transition-state theory on HSE06-D3(BJ)//r2SCAN+rVV10 predicts that the reaction O-HfCl3* + H2O + H2O → O-HfCl2(OH)* + HCl + H2O (co-reactant's ligand exchange; following O-H* + HfCl4 → O-HfCl3* + HCl; the grafted Hf is bonded to one O and one OH of the surface) on SiO2(101) surface (α-cristobalite) bearing 4.9 OH/nm² as single silanols (1.63 nm² cell) (remark: r2SCAN+rVV10 missed its lab check on barriers; a lower path may exist; the products lie above the transition state; the saddle may be that of another motion) has a common logarithm of the rate constant in s⁻¹ for the adsorbed reactant to cross the barrier at 100 °C of -3.8, a common logarithm of the rate constant in s⁻¹ for the adsorbed reactant to cross the barrier at 200 °C of -0.3, a common logarithm of the rate constant in s⁻¹ for the adsorbed reactant to cross the barrier at 300 °C of 2.0 and a common logarithm of the rate constant in s⁻¹ for the adsorbed reactant to cross the barrier at 400 °C of 3.7.
transition-state theory on r2SCAN+rVV10 gives the reaction N-H* + Si(OEt)4 → N-Si(OEt)3* + EtOH (first ligand exchange) on β-Si3N4(0001) with 6.0 NH2 and 6.0 NH per nm² (1.50 nm² cell) (remark: this method missed its lab check on barriers; a higher saddle may lie on the way) a common logarithm of the rate constant in s⁻¹ for the adsorbed reactant to cross the barrier at 100 °C of -2.6, a common logarithm of the rate constant in s⁻¹ for the adsorbed reactant to cross the barrier at 200 °C of 0.6, a common logarithm of the rate constant in s⁻¹ for the adsorbed reactant to cross the barrier at 300 °C of 2.7 and a common logarithm of the rate constant in s⁻¹ for the adsorbed reactant to cross the barrier at 400 °C of 4.1.
transition-state theory on rev-vdW-DF2//r2SCAN+rVV10 gives the etch step (*Si)2(*SiH)GeF + HF(g) + H2O(g) → (*Si)(*SiH)GeF2 + *SiH + H2O(g) (HF breaking the Ge-Si back bond, with H2O as the proton's relay; Ge in place of the reacting Si atom) on silicon (100)-(2×1) with a single hydrogen on each dimer atom (1.18 nm² cell) (remark: r2SCAN+rVV10 missed its lab check on barriers) a lg(k/s⁻¹) at 25 °C, reactant already adsorbed of -15.9, a lg(k/s⁻¹) at 250 °C, reactant already adsorbed of -4.1 and a lg(k/s⁻¹) at 600 °C, reactant already adsorbed of 2.2.
transition-state theory on rev-vdW-DF2//r2SCAN+rVV10 predicts that the etch step (*GeH)(*Si)2SiF + HF(g) + H2O(g) → (*GeH)(*Si)SiF2 + *SiH + H2O(g) (HF breaking the Si-Si back bond, with H2O as the proton's relay) on Si0.5Ge0.5(100)-(2×1):H (one H per dimer atom) (at the Si that starts bonded to F at 1.62, Si at 2.35, Si at 2.36 and Ge at 2.46 Å, whose 2.36 Å bond breaks, 1.22 nm² cell) (remark: r2SCAN+rVV10 missed its lab check on barriers; one random arrangement of the alloy) has a log10 of the rate constant in s⁻¹ for passage from the adsorbed state through the TS at 25 °C of -7.7, a log10 of the rate constant in s⁻¹ for passage from the adsorbed state through the TS at 250 °C of 0.2 and a log10 of the rate constant in s⁻¹ for passage from the adsorbed state through the TS at 600 °C of 4.4.
transition-state theory on ωB97M-V//r2SCAN+rVV10 predicts that the etch step *OH + *OH → *O + H2O(g) (H2O forming from OH and a neighbouring OH; once the site has reacted with 2 HCl) on uncovered amorphous HfO2 surface (1.19 nm² cell) (remark: not checked against measurements; one patch of a glass that a learned potential made; the initial surface may have a lower form; the products lie above the transition state) has a log10 of the first-order rate constant k (s⁻¹) for crossing the barrier at 25 °C of -7.8, a log10 of the first-order rate constant k (s⁻¹) for crossing the barrier at 250 °C of 1.2 and a log10 of the first-order rate constant k (s⁻¹) for crossing the barrier at 600 °C of 6.0.
transition-state theory on RPBE//r2SCAN+rVV10 gives the reaction Zn (adatom) + Al (top layer) → Zn (top layer) + Al (adatom) (an adatom's exchange into the top layer) on adsorbate-free AlN(11-20) (1.07 nm² cell) (remark: not checked against measurements) a base-10 logarithm of the barrier-crossing rate constant in s⁻¹ at 1100 °C of 2.8, a base-10 logarithm of the barrier-crossing rate constant in s⁻¹ at 1350 °C of 4.3 and a base-10 logarithm of the barrier-crossing rate constant in s⁻¹ at 1600 °C of 5.5.